Calculated properties

α-cristobalite SiO2(101) with 4.9 single silanols per nm², reaction O-MoCl4* + HCOOH → O-MoCl3(O2CH)* + HCl (co-reactant's ligand exchange; following O-H* + MoCl5 → O-MoCl4* + HCl; the grafted Mo is bonded to one O of the surface), 1.63 nm² cell by transition-state theory on HSE06-D3(BJ)//r2SCAN+rVV10 with a CCSD(T) cluster correction (remark: r2SCAN+rVV10 missed its lab check on barriers; a lower path may exist) → log10 of the rate constant of crossing the barrier in s⁻¹ (from the adsorbed state, 300 °C) 6.5, log10 of the rate constant of crossing the barrier in s⁻¹ (from the adsorbed state, 400 °C) 7.6